First-principles data

According to HSE06-D3//r²SCAN+rVV10, HNEt2 adsorbed on amorphous SiO2 with 4.1 OH per nm² (0.69 intact molecules per nm²) (remark: the same calculation in r2SCAN+rVV10 missed its lab check; one small patch, and a learned potential made the glass; the surface is metastable, as it has a lower form; at best metastable, as a reacted form is lower in r2SCAN+rVV10) has an adsorbate binding energy E_b (more negative = stronger binding) of -1.11 eV. At the r²SCAN-D4//PBE0-D3(BJ) level, the gas-phase reaction TeMe(iPr) → TeMe + iPr (remark: spin-orbit coupling is treated only roughly) shows a bond-breaking enthalpy at 298 K of 179.3 kJ/mol. At the BEEF-vdW on rev-vdW-DF2 geometries level, an ordered monolayer of the carboxylic acid C19H38O2 (R-COOH → RCOO* + H*, R = octadecyl, H* on a surface anion) on bare monoclinic WO3(001) substrate (1.84 molecules per square nanometre, with 1 in the computational cell) (remark: not checked against measurements; protons moved, so the layer isn't quite the equation's product) shows a monolayer formation energy per molecule from the uncoated substrate and the vapor (negative values favorable) of -2.01 eV. At the BEEF-vdW on rescaled rev-vdW-DF2 geometries level, one silicon atom incorporated at the cobalt lattice site 0.7 Å below the CoSi2 (111) surface terminated by silicon (remark: the same calculation in rev-vdW-DF2 missed its lab check on pure metals; the thin clean slab is slightly more stable with its upper planes slid) shows an incorporation energy of Si in place of Co with respect to crystalline Si and ferromagnetic crystalline Co of 0.97 eV and a seg. energy (ref. like site at depth 3.8 Å, negative favors this site) of -0.84 eV. At the RPBE//rev-vdW-DF2 level, the reaction Ru(EtCp)(dmpd)* → Ru(cyclo[C(CH2CH3)CCHCHCH])(dmpd)* + H* on Ru(10-15) (dmpd: 2,4-dimethylpentadienyl) (remark: this method puts whole depositions too far uphill) shows a ΔE_rxn (species adsorbed separately) of -0.80 eV. At the r²SCAN level, an O atom (bonded to 2 In and 1 Zn; 3.57 Å from the defect) at interstitial H (charge -1; as H on metal; nearest metals In at 1.8 Å, Ga at 3.0 Å, Ga at 3.0 Å, In at 3.0 Å and Zn at 3.1 Å) in low-density amorphous InGaZnO4 (4.75 g/cm³) (remark: not checked against measurements; a learned potential made the glass; usually not the lowest form at this charge; without the cell's charged background, about 0.2 eV higher per unit of positive charge; with the core hole its sign may differ) shows an initial-state O 1s core-level binding energy shift relative to the O average in the defect-free film of -0.97 eV and an initial-state O 1s core-level shift (CLS) from the same atom's binding energy in the pristine structure of 0.00 eV. According to r²SCAN, substitutional Ga solute on the Si site at a coherent (111) twin boundary in SiC in No. 216 (twinned by rotation, not reflection, net charge -1) has a Bader charge of Ga at the site nearest the fault plane of 1.31 e, a distance between gallium and its closest atom, for Ga on the site nearest the fault plane of 1.997 Å, a Q_Bader(Ga), far from the fault of 1.31 e and a Ga nearest-neighbour distance far from the fault plane of 1.996 Å. According to harmonic transition-state theory on rev-vdW-DF2, the reaction CH2CH* + O* → C2H2* + OH* on Ir(111) (remark: this method missed its lab check on barriers) has a log10 k_fwd (s⁻¹ per site, unit coverages) at 200 °C of 1.2, a log10 k_fwd (s⁻¹ per site, unit coverages) at 300 °C of 3.4, a log10 k_fwd (s⁻¹ per site, unit coverages) at 400 °C of 4.9 and a lg(k_rev/s⁻¹) at 300 °C, site-normalised, unit coverages of 2.3. According to harmonic transition-state theory on RPBE//rev-vdW-DF2, the reaction SiCl4* → SiCl3* + Cl* on Mo/Si-terminated tetragonal MoSi2(110) (remark: the barrier may be too low, as DFT didn't follow the whole path) has a log10 k_fwd (s⁻¹) at 200 °C of 9.8, a log10 k_fwd (s⁻¹) at 300 °C of 10.3, a log10 k_fwd (s⁻¹) at 400 °C of 10.6, a lg(k_rev/s⁻¹) at 300 °C, site-normalised, unit coverages of 5.7 and a log10 γ at 300 °C, γ = reaction probability per gas-surface collision of -2.7. At the r²SCAN with HSE06 band edges level, Zn on Ti's site in cubic SrTiO3 in Pm-3m (in the growth that favours it most, with chemical potentials relative to the elements of -2.18 eV for Zn and -8.87 eV for Ti) (remark: not checked against measurements) shows a formation energy in the 0 charge state with the Fermi level at the valence band maximum of 3.22 eV, a formation energy in the -2 charge state with the Fermi level at the valence band maximum of 3.73 eV and a defect formation enthalpy with the Fermi energy at midgap of 0.40 eV. At the HSE06 on r²SCAN geometries level, an O atom (bonded to 1 In, 1 Ga and 2 Zn; 3.99 Å from the defect) at an O vacancy holding one H (charge +1; as H on metal; the missing O was bonded to 1 Ga and 2 Zn; nearest metals Zn at 1.7 Å, Zn at 1.8 Å, Ga at 2.6 Å, Zn at 3.1 Å and Ga at 3.2 Å) in amorphous In-Ga-Zn oxide (In:Ga:Zn = 1:1:2) (remark: such values missed their lab check; a learned potential made the glass) shows a ¹⁷O quadrupole coupling C_Q (eQV_zz/h) of 2.77 MHz. According to PBEsol on HSE06 geometries, a defect pair of substitutional Al on the Hf site and the H interstitial (Al_Hf–H_i) in baddeleyite-type HfO2 (charge -1, spin 1/2, about C1 symmetry, nucleus: H with 1 O at 0.97 Å and 1 Hf at 2.56 Å, part of the defect, 2.56 Å from the atom with the most spin) (remark: this charge is never the stable one) has an isotropic component of the ¹H hyperfine tensor of 2.52 MHz, a ¹H anisotropic hyperfine constant b (A∥ = a + 2b) of 1.54 MHz and a net spin within the atom's Voronoi cell of 0.007 electrons. At the transition-state theory on rev-vdW-DF2//r²SCAN+rVV10 level, the reaction SiH2Br2(g) → SiH2Br* + Br* (dissociative adsorption) at the two atoms of one dimer (bare Si and bare Si) on otherwise Cl-covered Si(001)-2×1 (2.36 nm² cell) (remark: r2SCAN+rVV10 missed its lab check on barriers) shows a base-10 log of the elementary-step rate constant, in s⁻¹, from the adsorbed initial state at 1000 °C of 11.6. According to TASK, near-interfacial oxygen vacancy in the Al2O3/GaN(0001) system (2.7 Å into amorphous Al2O3 from interface 1 (Ga face, (0001), of GaN), site bonded to 3 Al) (remark: one site in one model; one charge is only metastable; includes a wider rearrangement of the stack; the carrier is trapped on other atoms nearby; not converged with the cell's size; a lower structure may be missing; the same calculation in HSE06 missed its lab check) has a (+2/+1) charge transition level above the VBM of GaN of 3.45 eV. At the r²SCAN+rVV10 level, the reaction [C2H3O2]* + AlMe2(OiPr) → Me* + [C2H3O2]AlMe(OiPr)* (AlMe2(OiPr) = isopropoxodimethylaluminium) at a full inhibitor layer of acetic acid (bound by AcOH → C2H3O2* + ½ H2; 7.4 per nm²), less one molecule per cell, on pristine W(110) (supercell area of 1.48 nm²) shows a reacting Al···O separation at the transition state of 2.10 Å, a reacting Al···C separation at the transition state of 2.31 Å, a reacting C···W separation at the transition state of 3.32 Å and a reacting O···W separation at the transition state of 2.89 Å. According to r²SCAN ΔSCF on r²SCAN+rVV10 geometries, a surface Pt atom (bonded to 9 Pt, and to C of the adsorbate; 0.2 Å above the adsorbate-free surface's top heavy atom; one of 2 alike) beside the adsorbed product of the step Ru(dmbd)(CO)3 → Ru(dmbd)(CO)2* + CO* (dmbd = 2,3-dimethylbutadiene) on bare Pt(111) (coverage 0.94 per nm²) (remark: its lab check passed, but had no case like this; the program warned about the relaxation's electronic state; the product may have lower forms) has a Pt 4f7/2 binding energy (referenced to the Fermi level, calibrated to one measured line) of 71.70 eV, a Pt 4f7/2 binding energy shift relative to the substrate peak of 0.63 eV, an initial-state contribution to the Pt 4f7/2 core-level shift relative to the substrate peak of 0.21 eV and a screening component of the substrate-referenced platinum 4f7/2 binding-energy shift of 0.42 eV. At the rev-vdW-DF2 level, CH3CHCH2 on the Si-terminated (10-12) surface of NbSi2 (remark: this method missed its lab check) shows an adsorption energy ΔE_ads (exothermic negative) of -1.08 eV and a formation energy relative to CH4(g) and H2(g) of 1.75 eV. According to optB88-vdW//rev-vdW-DF2, the reaction Sc(CH3)I2* → ScI2* + CH3* on Al/Sc-terminated Al3Sc(111) (remark: the same calculation in rev-vdW-DF2 missed its lab check) has an activation energy from the adsorbed reactant of 0.62 eV. According to PBEsol + non-self-consistent spin-orbit coupling on rescaled r²SCAN geometries, a freestanding 0.67-nm-thick (111)-oriented thin film of Nb in No. 229 (7 monolayers) (remark: functionals differ widely on its moments) has a Fermi-level DOS per atom of 1.07 states/(eV atom). According to ωB97M-V//ωB97X-D3(BJ), the dissociative (e,2e) reaction of gas-phase FeF yielding Fe⁺ and atomic F (remark: not checked against measurements; a ground state's spin is unsure) has a 0 K thermochemical threshold energy of 12.56 eV. According to r²SCAN-D4/SMD//B3LYP-D4, the aqueous cleavage of the Si-O bond of Si(OSiH3)F2-OSiH3 (a cluster model of SiO2) by water (helped by acetic acid) (1 M etchant, 3 more waters treated explicitly, associative channel) (remark: this method missed its lab check) has a Gibbs free energy of activation ΔG‡ at 25 °C for the greatest climb from the reactants or any previously reached minimum of 43.2 kJ/mol and a log10 k (Eyring, per bond, k in s⁻¹, 25 °C, 1 M etchant) of 5.2. At the harmonic transition-state theory on rev-vdW-DF2 level, splitting of CH2CHCHCCHCH* into co-products CHCHCCHCH* and CH2* on the (111) face of copper (remark: this method missed its lab check on barriers; the saddle has no imaginary mode on a rigid slab) shows a log10 k_fwd (s⁻¹) at 200 °C of -2.4, a log10 k_fwd (s⁻¹) at 300 °C of 0.4, a log10 k_fwd (s⁻¹) at 400 °C of 2.3 and a lg(k_rev/s⁻¹) at 300 °C, site-normalised, unit coverages of 10.9. At the transition-state theory on optB88-vdW//r²SCAN+rVV10 level, the reaction [C11H19O2]* + Mo(CO)6 → [C11H19O2]Mo(CO)5* + CO at a full inhibitor layer of 2,2,6,6-tetramethyl-3,5-heptanedione (enol) (bound by Hthd + NH2* → C11H19O2* + NH3; 1.7 per nm²) on amorphous Si3N4, surface groups: 4.3 NH2/nm² + 4.3 NH/nm² (1.16 nm² supercell, gas pressure 10 Pa) (remark: not checked against measurements; its edge-sharing tetrahedra may be unusually reactive; one patch of a glass that a learned potential made; the slab has a lower form; with estimated vibrations) shows a log10 of the site-normalized net reaction rate in s⁻¹ at 150 °C, with competing channels neglected of -17.9, a log10 of the site-normalized net reaction rate in s⁻¹ at 250 °C, with competing channels neglected of -14.6 and a log10 of the site-normalized net reaction rate in s⁻¹ at 350 °C, with competing channels neglected of -12.3. According to r²SCAN, the 13 non-hydroxyl O atoms (those within 4 Å of the defect) at interstitial H (charge +1; as a hydroxyl; nearest metals Zn at 2.2 Å, Zn at 2.5 Å, In at 2.6 Å, In at 2.7 Å and Ga at 2.9 Å) in amorphous In-Ga-Zn oxide (In:Ga:Zn = 5:1:6) (remark: not checked against measurements; a learned potential made the glass; without the cell's charged background, about 0.2 eV higher per unit of positive charge) has an average defect-induced change in the initial-state O 1s binding energy of the same atoms of 0.14 eV. According to rev-vdW-DF2//r²SCAN+rVV10, a neutral Si atom on Ge's site in H-covered Ge(001)-2×1 (1.28 nm² cell) (remark: r2SCAN+rVV10 missed its lab check) has a layer-9-to-top-layer segregation energy, negative values favour segregation of -0.13 eV, an energy of the atom in the second layer relative to the ninth layer of 0.00 eV, a segregation energy to the 3rd atomic layer from the 9th, between the dimer rows (negative = energetically favored) of 0.04 eV, a ΔE_seg (L9 → L3, sub-dimer-row site), <0 favourable of -0.03 eV, a segregation energy from the ninth to the fourth atomic layer (between the dimer rows), negative if favourable of 0.04 eV and a segregation energy to the 4th atomic layer from the 9th, under a dimer row (negative = energetically favored) of -0.05 eV. At the HSE06 + Boltzmann transport with a constant relaxation time level, YRhGe (yttrium rhodium germanide) in No. 62 (r2SCAN-relaxed structure, b < a < c) (remark: the same calculation in r2SCAN missed its lab check on Hall coefficients for a constant mean free path) shows a weak-field ordinary Hall coefficient at 295 K with the magnetic field along the a axis of 3.82 ×10⁻¹⁰ m³/C, an initial slope dρ_H/dB of the ordinary Hall resistivity for B ∥ b at 295 K (negative if electron-like) of 2.88 ×10⁻¹⁰ m³/C, an ordinary weak-field Hall coefficient at 295 K with the field along the c axis (negative for electron-like carriers) of -2.76 ×10⁻¹⁰ m³/C and a directional mean of the ordinary Hall coefficient for ω_cτ ≪ 1 at 295 K (R_H < 0 for electrons) of 1.31 ×10⁻¹⁰ m³/C. According to rev-vdW-DF2//r²SCAN+rVV10, the reaction C3H9OSi* + H2 → C3H10OSi + H* at a full inhibitor layer of (dimethylamino)trimethylsilane (bound by SiMe3(NMe2) + H* → SiC3H9* + C2H7N; 3.0 per nm²) on hydroxylated monoclinic ZrO2(-111), with 4.5 bridging OH per nm² (1.33 nm² cell) (remark: r2SCAN+rVV10 missed its lab check on layers' densities and losses; a higher saddle may lie on the way; a lower path may exist) has an activation barrier from the adsorbed state of 1.18 eV and a transition-state energy relative to the separated reactants of 1.14 eV. At the r²SCAN level, an O atom (bonded to 1 In and 2 Ga; to 1 In and 3 Ga without the defect; 2.10 Å from the defect) at an O vacancy (charge +2; the missing O was bonded to 3 In and 1 Ga; nearest metals In at 2.2 Å, Ga at 2.3 Å, In at 2.5 Å, In at 2.6 Å and Ga at 3.8 Å) in amorphous In-Ga oxide (In:Ga = 1:1) (remark: such values missed their lab check; a learned potential made the glass) shows a ¹⁷O quadrupole coupling C_Q (eQV_zz/h) of 5.02 MHz and a η_Q of 0.66. At the B2GP-PLYP-D3(BJ)//ωB97X-D3(BJ) level, gas-phase PdO2 fragmenting into PdO and atomic oxygen (remark: not checked against measurements; a ground state's spin is unsure) shows a ΔE_diss(0 K) of 2.34 eV. According to RPBE on r²SCAN+rVV10 geometries, one Mo atom on free-standing monolayer 1H-MoS2 with one S vacancy in the top face, under 6% biaxial tensile strain (remark: the same calculation in r2SCAN+rVV10 missed its lab check) has a binding energy at the global-minimum site with respect to the free atom, positive if bound of 4.52 eV, a saddle-point energy for permeation relative to the free atom of -3.29 eV, an energy change from an adatom on the pristine sheet to the most stable site of -3.15 eV and a transition-state energy for passing through the sheet, relative to an adatom on the pristine sheet of -1.92 eV. According to PBEsol, the 180° ferroelectric domain wall parallel to (100) in the polar orthorhombic (Pca2_1) phase of Hf0.5Zr0.5O2 (with the tetragonal pattern kept and the polar layers in register, cations ordered in planes that alternate along a) (remark: not checked against measurements) has a domain-wall energy of 215 mJ/m², a coherent domain-wall motion barrier per step, with O kept in its cation tetrahedron of 110.8 mJ/m² and a change of P across the DW, with O remaining inside its cation tetrahedron of 109.0 μC cm⁻². According to r²SCAN, wurtzite AlN with Ga on 8.33% of the cation sites (stress-free, one quasi-random Al44Ga4N48 cell, single domain) (remark: not checked against measurements) has an elastic modulus C11 of 403 GPa, an elastic modulus C12 of 137 GPa, an elastic modulus C13 of 103 GPa, an elastic modulus C33 of 389 GPa and an elastic modulus C44 of 120 GPa.